Simulation summary

crystal; space group; system; method; remark; formation enthalpy [eV]
Sc3RuPd2; P4/mmm, No. 123; neutral Sc on the Ru site, 24-atom cell, from the pure elements; r2SCAN meta-GGA; -; 2.60
CaAl2S2Se2; Cccm; neutral S vacancy, 56-atom cell, from the pure elements; r2SCAN meta-GGA; -; 3.81
La3NPBi; P21/m, No. 11; neutral vacant P site, 24-atom cell, from the pure elements; DFT-LDA; doubtful: it includes the strain energy of another functional's geometry; 3.72
InGa5Sb6; P3m1, No. 156; neutral vacant Ga site (site 5 of 5), 36-atom cell, from the pure elements; SevenNet-l3i5+D3(BJ) (machine-learned potential); -; 1.12
YTiNO2; I212121; neutral N vacancy, 40-atom cell, from the pure elements; r2SCAN+rVV10; -; 3.51
SrAg2SnS3Se; P1, No. 1; neutral vacant Ag site (site 1 of 2), 32-atom cell, from the pure elements; SevenNet-l3i5 (machine-learned potential); -; 0.15
BaPt4Al6; P-6m2, No. 187; neutral vacant Pt site (8-fold site), 33-atom cell, from the pure elements; GGA-PBEsol; -; 2.85
NaScIn2Cl6; R3, No. 146; neutral Sc on the In site (site 1 of 2), 30-atom cell, from the pure elements; r2SCAN+rVV10; doubtful; -0.56